Computed values

Task: estimate the r2SCAN meta-GGA result for Na3Ce2SmS6 [C2/m].
Answer: formation energy from the elements -2.10 eV/atom

Task: estimate the r2SCAN meta-GGA result for Sc3Ni2Ir [P4/mmm].
Answer: formation energy from the elements -0.69 eV/atom

Task: estimate the r2SCAN meta-GGA result for Cu5Sn2S7 [Cc].
Answer: formation energy from the elements -0.43 eV/atom

Q: What does r2SCAN meta-GGA give for Ca2YAg2Al7 [R-3m]?
A: The formation energy from the elements is -0.36 eV/atom.

Task: estimate the r2SCAN+rVV10 result for C15H10ClNO2 [P-1].
Answer: formation energy from the elements -0.12 eV/atom

Q: What does r2SCAN meta-GGA give for Sc3Ru2Zn [P-3m1]?
A: The formation energy from the elements is -0.57 eV/atom.

Task: estimate the r2SCAN meta-GGA result for CsNaCeF6 [P-31c].
Answer: formation energy from the elements -3.56 eV/atom

Q: What does r2SCAN meta-GGA give for Ir4Al8B [I4_1/acd]?
A: The formation energy from the elements is -0.83 eV/atom.

Q: What does r2SCAN meta-GGA give for Pd4B [C2/c]?
A: The formation energy from the elements is -0.25 eV/atom.

Task: estimate the r2SCAN meta-GGA result for MnIrGe2 [Pmmn].
Answer: formation energy from the elements -0.17 eV/atom

Q: What does r2SCAN+U give for NiPu2O8 [C2/m]?
A: The formation energy from the elements is -1.94 eV/atom.

Task: estimate the r2SCAN meta-GGA result for Ba2AuZn4Ge3 [P-4m2].
Answer: formation energy from the elements -0.45 eV/atom